Crystal & System & Functional & Remark & Result \\
\hline
amorphous InGaZnO4 (cooled at 3 K/ps) & O atom (bonded to 1 Ga and 3 Zn; 2.94 Å from the defect) at interstitial H (charge -1; as H on metal; nearest metals Zn at 1.8 Å, Zn at 2.0 Å, Ga at 2.0 Å, Ga at 2.8 Å and Zn at 3.1 Å) & HSE06 on r2SCAN geometries & such values missed their lab check; a learned potential made the glass; usually not the lowest form at this charge & electric quadrupole coupling constant C_Q of the O-17 nucleus -3.20 MHz \\
amorphous InGaZnO_x (In/Ga/Zn molar ratio 1/3/2) & O atom (bonded to 2 Ga and 1 Zn at 1.82 to 2.00 Å) (the lower in coupling of 2 such), quenched sample no. 1, free of defects & r2SCAN & such values missed their lab check; a learned potential made the glass & electric quadrupole coupling constant C_Q of the O-17 nucleus 4.36 MHz; electric-field-gradient (EFG) asymmetry η 0.72 \\
amorphous InGaZnO_x (In/Ga/Zn molar ratio 1/1/2) & O atom (bonded to 1 In and 2 Ga; 3.40 Å from the defect) at an O vacancy holding two H (charge +2; as one H on metal and a hydroxyl; the missing O was bonded to 1 In and 3 Zn; nearest metals Zn at 2.0 Å, Zn at 2.0 Å, In at 2.1 Å, Zn at 2.4 Å and Zn at 3.6 Å) & LAK on r2SCAN geometries & such values missed their lab check; a learned potential made the glass & electric quadrupole coupling constant C_Q of the O-17 nucleus 3.72 MHz \\
amorphous InGaZnO_x (In/Ga/Zn molar ratio 1/3/6) & O atom (bonded to 1 In, 1 Ga and 1 Zn; 3.88 Å from the defect) at an O vacancy (charge +2; the missing O was bonded to 2 In, 1 Ga and 1 Zn; nearest metals In at 2.0 Å, Zn at 2.2 Å, Ga at 2.3 Å, In at 2.7 Å and Zn at 3.3 Å) & r2SCAN & such values missed their lab check; a learned potential made the glass; includes a lasting rearrangement of the glass & electric quadrupole coupling constant C_Q of the O-17 nucleus 6.12 MHz; electric-field-gradient (EFG) asymmetry η 0.48 \\